Computed values

We ran HSE06 on Se on O's site in HfO2 (P42/nmc) (remark: this charge state isn't settled) and found that its distance between Se and its nearest neighbor O in the +6 charge state is 1.71 angstrom, its Se off-site displacement, q = +6 is 1.59 angstrom, its distance between Se and its nearest neighbor O in the +2 charge state is 1.84 angstrom, its Se off-site displacement, q = +2 is 0.46 angstrom, its distance between Se and its nearest neighbor Hf in the 0 charge state is 2.47 angstrom and its Se off-site displacement, q = 0 is 0.38 angstrom.

We ran r2SCAN on O-site Se (SeO) in alpha-quartz GeO₂ (remark: this charge state isn't settled) and found that its distance between Se and its nearest neighbor O in the +4 charge state is 1.77 angstrom, its Se off-site displacement, q = +4 is 0.98 angstrom, its distance between Se and its nearest neighbor O in the +3 charge state is 1.73 angstrom, its Se off-site displacement, q = +3 is 1.36 angstrom, its distance between Se and its nearest neighbor O in the +2 charge state is 1.91 angstrom and its Se off-site displacement, q = +2 is 1.32 angstrom.

We ran r2SCAN on O-site Se (SeO) in rhombohedral TiBaO₃ (No. 160) and found that its distance between Se and its nearest neighbor O in the +4 charge state is 1.79 angstrom, its Se off-site displacement, q = +4 is 0.96 angstrom, its distance between Se and its nearest neighbor O in the +2 charge state is 1.89 angstrom, its Se off-site displacement, q = +2 is 0.25 angstrom, its distance between Se and its nearest neighbor Ti in the 0 charge state is 2.33 angstrom and its Se off-site displacement, q = 0 is 0.08 angstrom.